Calculated properties

r2SCAN+D3(BJ)-ATM predicts that a Si dopant on a Ga site (site 4 of 5) in In3Ga5Se6S2 (Pm, no. 6) (substitution level 1/10) (remark: doubtful) has a substitution energy of 1.9 eV.
PBEsol predicts that LiSrBi(100) surface (Pnma, no. 62) (12.1 Å thick film) (remark: doubtful: the cells may differ in a second way, such as a distortion that only some of them made, so their differences needn't come from the stated change) has a calculated VBM–CBM gap of 0.4 eV.
PBEsol gives the (100) surface of NaAg4Cl5 (I4/mmm) (3.9 Å film) an EA of 4.0 eV.
r2SCAN gives a Pb dopant on a Ga site in GaSn2Sb (I-42d, no. 122) (substitution level 1/8) a substitution energy of 0.8 eV.
LDA predicts that La2Rh3AuGa4 (P-4m2, no. 115) has a mean density of states in a window of roughly ±0.4 eV centred on E_F of 0.748 states/eV per atom.
BEEF-vdW predicts that As substituting for O in cubic Y2O3 (Ia-3) (1 in 24) has a calculated energy gap between occupied and unoccupied states of 0.729 eV.
r2SCAN gives Co2PtNi4(010) surface (Imm2, no. 44) (8.7 Å thick film) a magnetic moment per atom of 1.1 μ_B/atom.
SevenNet-l3i5 (machine-learned potential) predicts that TaVMo2S6Se2 (Pm, no. 6) (remark: doubtful: it includes the strain energy of another functional's geometry) has a formation energy from the elements of -0.9 eV atom⁻¹.